DFT results

bare TiN(100), reaction [C2H5O]* + HfCl4 → Cl* + [C2H5O]HfCl3 at a full inhibitor layer of ethanol (bound by EtOH → C2H5O* + ½ H2; 6.7 per nm²), 1.78 nm² cell, gas at 10 Pa
functional: transition-state theory on optB88-vdW//r2SCAN+rVV10
remark: not checked against measurements; from a constrained structure, not a true saddle; the constraint may raise the top; with estimated vibrations
log10[k(250 °C)/s⁻¹] for the adsorbed precursor state reacting: -6.1

clean Cu(111), reaction [C5H7O2]* + Ru(chd)(CO)3 → [C5H7O2]Ru(chd)(CO)2* + CO (Ru(chd)(CO)3 = tricarbonyl(1,3-cyclohexadiene)ruthenium) at a full inhibitor layer of acetylacetone (enol) (bound by Hacac → C5H7O2* + ½ H2; 2.7 per nm²), less one molecule per cell,, 1.48 nm² cell, gas at 10 Pa
functional: transition-state theory on optB88-vdW//r2SCAN+rVV10
remark: not checked against measurements; from a constrained structure, not a true saddle; with estimated vibrations
log10 of the net rate per site in s⁻¹ at 150 °C, ignoring competing reactions: -6.8
log10 of the net rate per site in s⁻¹ at 250 °C, ignoring competing reactions: -5.3
log10 of the net rate per site in s⁻¹ at 350 °C, ignoring competing reactions: -4.4